DFT results

The band of the bend of OH bonded to Hf and Si (one mode per cell) at the reacting site before the step O-HfI3* + H2S → O-HfI2(SH)* + HI (earlier: HfI4 binds at O-H and loses I as HI) on α-cristobalite SiO2(101) with 4.9 single silanols per nm² (1.6 nm² cell) was studied in rev-vdW-DF2 (remark: such values missed their lab check in r2SCAN+rVV10), where its ω_harm equals 1130 cm-1.
The band of the C-C stretch of CH2 bonded to C and Si (mixed with the rock of CH3 bonded to C; the higher in wavenumber of 2 such; one mode per cell) at the reacting site after the step N-H* + Si(nPr)(OMe)3 → N-Si(nPr)(OMe)2* + MeOH on β-Si3N4(0001) with 6.0 NH2 and 6.0 NH per nm² (1.5 nm² cell) was studied in rev-vdW-DF2 (remark: such values missed their lab check in r2SCAN+rVV10; the product may have lower forms), where its ω_harm equals 1053 cm-1.
Within r2SCAN+rVV10, (0001)-oriented wurtzite Al0.67Sc0.33N between shorted (111)-oriented aluminum electrodes (8 cation planes thick, ordered alloy with zigzag chains of the rarer cation, fcc Al strained to fit the film, abrupt single-domain model, polarized from bottom to top, with one N vacancy in the layer of cation plane 4 from the bottom, one per 55 Å², neutral cell, planes counted from the interface that the polarization points away from) (remark: not checked against measurements; an electrode reconstructed) is found to have a mean cation Bader charge q_Bader in cation plane 1 of 2.21 e, a mean cation Bader charge q_Bader in cation plane 2 of 2.23 e, a mean cation Bader charge q_Bader in cation plane 3 of 2.17 e, a mean cation Bader charge q_Bader in cation plane 4 of 2.02 e, a mean cation Bader charge q_Bader in cation plane 5 of 2.23 e and a mean cation Bader charge q_Bader in cation plane 6 of 2.22 e.
INT1 of H2O2 oxidation of the In-As bond in the InAs cluster model In(OH)2(H2O)-AsH2 in water (1 further explicit water, etchant at 1 mol/L, multistep oxidation; at this point: with the bond whole and no new group other than water on the metal after the oxidant has split) was studied in B3LYP-D4/C-PCM, where its indium–arsenic separation along the bond to the leaving group equals 2.686 Å.
The In_P defect in zinc-blende indium phosphide (space group F-43m) (net spin 2 μB at charge +2 and 3 μB at charge +1) was studied in DD-r2SCAN (remark: the spin is unsure; such values missed their lab check), where its FWHM at 0 K of the luminescence from electron capture by a centre of charge +2 equals 0.20 eV.
the reaction AlHI2* → AlHI* + I* on Al-terminated NiAl(100) was studied in r2SCAN+rVV10//rev-vdW-DF2 (remark: the same calculation in rev-vdW-DF2 missed its lab check; the saddle has no imaginary mode on a rigid slab; an earlier saddle may be higher), where its activation energy from the adsorbed reactant equals 0.01 eV and its transition-state level on the energy profile, with the gas-phase reactant as zero equals -3.07 eV.
Within ωB97M-V//r2SCAN+rVV10, the reaction O-H* + Ga2Cl6 → O-Ga2Cl5* + HCl (first ligand exchange) on hydroxylated alpha-Al2O3 (0001) surface with 15.3 bridging OH groups per square nanometre (1.37 nm² cell) (remark: not checked against measurements) is found to have a reaction energy from separated reactants to separated products, best site found of -1.76 eV.
the vapor-phase conversion of MoF5 to Mo(CH3CH(CH3)O)F4 by protonolysis with CH3CH(CH3)OH (byproduct HF) was studied in transition-state theory with Eckart tunneling on PW6B95-D3(BJ)//ωB97X-D3(BJ) (remark: the same calculation in ωB97M-V missed its lab check on rates; overstated, as the saddle lies below the reactants), where its log10 of the high-pressure-limit rate constant (cm³ molecule⁻¹ s⁻¹) at 100 °C equals -12.4, its log10 of the high-pressure-limit rate constant (cm³ molecule⁻¹ s⁻¹) at 200 °C equals -13.1, its log10 of the high-pressure-limit rate constant (cm³ molecule⁻¹ s⁻¹) at 300 °C equals -13.5 and its log10 of the high-pressure-limit rate constant (cm³ molecule⁻¹ s⁻¹) at 400 °C equals -13.8.
An O atom (bonded to 2 In, 1 Ga and 1 Zn; 2.79 Å from the defect) at an O vacancy holding two H (charge +2; as one H on metal and a hydroxyl; the missing O was bonded to 2 In and 1 Zn; nearest metals In at 1.8 Å, Zn at 2.5 Å, Zn at 2.7 Å, In at 2.8 Å and Zn at 3.2 Å) in amorphous In-Ga-Zn oxide (In:Ga:Zn = 2:1:2) was studied in r²SCAN (remark: such values missed their lab check; a learned potential made the glass; the structure isn't a minimum in HSE06; includes a lasting rearrangement of the glass; the sign means little, as η is near 1), where its NQCC C_Q for ¹⁷O equals 3.84 MHz and its quadrupolar asymmetry equals 0.90.
Within transition-state theory on PBEsol, an isolated Fe adatom at a close-packed step edge of Nb(110) (remark: the same calculation in r2SCAN+rVV10 missed its lab check on barriers; the adatom is metastable, as it's lower once it enters or rearranges the surface) is found to have a hop frequency per pathway for crossing the descending step at 25 °C of 7.8e-09 s⁻¹, a hop frequency per pathway for crossing the descending step at 100 °C of 0.00010 s⁻¹, a hop frequency per pathway for crossing the descending step at 250 °C of 5.3 s⁻¹ and a hop frequency per pathway for crossing the descending step at 400 °C of 2200 s⁻¹.
Within r2SCAN + transition-state theory with a kT/h prefactor, a regular O atom near the interface of GeO2 on Ge(001) (0.6 Å into the amorphous GeO2 from interface 1, total charge +1, reaction: H in a bond of the channel → H on the interface's O) (remark: one path at one site in one model; an end point may not be fully relaxed; more than one step, with one saddle converged; not checked against measurements) is found to have a log10(k_rev/s⁻¹) with zero-point energy correction at 125 °C of -10.0 and a log10(k_rev/s⁻¹) with zero-point energy correction at 400 °C of -0.4.
Within DD-r2SCAN, V_N–Fe_Ga in wurtzite gallium nitride (net spin 4 μB at charge 0 and 3 μB at charge -1) is found to have a (0/−1) acceptor level above the valence band of 2.84 eV and a (0/−1) acceptor level below the conduction band of 0.85 eV.
Within rev-vdW-DF2 on r2SCAN+rVV10 geometries, the reaction Si-O + NH3 → Si-NH2 + H-O of one molecule with one Si-O bond in amorphous SiOₓ with x = 1.5 (modelled as Si44O66) (at one 1.64 Å bond picked for a low transition state, with the attacked Si bonded to 3 O and 1 Si, and the leaving O to 2 Si at an angle of 141° to the bond) (remark: barely checked against measurements; the glass is a bond-switching model; probably about 0.2 eV too low, to judge by coupled cluster on molecules) is found to have a transition state energy ETS (referenced to the free gas and pristine glass) of 0.48 eV and a reaction barrier measured from the molecule's most stable state beside the bond of 0.97 eV.
Within r²SCAN, an O atom (bonded to 4 In; 3.77 Å from the defect) at an O vacancy with one H 2.5 Å away (charge -1; as H on metal; the missing O was bonded to 2 In and 1 Ga; the metals nearest to the vacant site are In at 1.4 Å, Ga at 1.6 Å, In at 2.2 Å, In at 3.2 Å and In at 3.5 Å) in amorphous indium gallium zinc oxide with an atomic ratio of In:Ga:Zn = 10:1:1 (remark: not checked against measurements; a learned potential made the glass; metals trap two of the electrons, and in HSE06 such forms are almost never as stable as charge +1; without the cell's charged background, about 0.2 eV higher per unit of positive charge; with the core hole its sign may differ) is found to have an initial-state contribution to the O 1s binding energy shift from the average over O atoms in the defect-free film of 0.06 eV and an initial-state O 1s core-level binding energy shift relative to the same atom in the defect-free structure of 0.07 eV.
Cr substituting for Si at the 90° Shockley partial in silicon (Si) (space group Fd-3m) (Burgers vector 1/6⟨112⟩, line along ⟨110⟩, glide plane (111), core structure: glide set, with the single-period reconstruction, one defect per 15.4 Å of line) was studied in r²SCAN (remark: this method missed its lab check), where its binding energy to the dislocation (positive = attractive) at a Fermi level 0.08 eV above the VBM equals 1.02 eV and its binding energy to the dislocation (positive = attractive) at a Fermi level 0.59 eV above the VBM equals 1.34 eV.
Within HSE06-D3//r2SCAN+rVV10, adsorbed B2H6 on hydroxylated bixbyite-type In2O3(111), 3.4 bridging OH/nm² (coverage 0.56 per nm², intact) (remark: not checked against measurements; at best metastable, as a reacted form is lower in r2SCAN+rVV10) is found to have an adsorption energy, defined as E(adsorbate/surface) − E(surface) − E(free adsorbate) of -0.50 eV.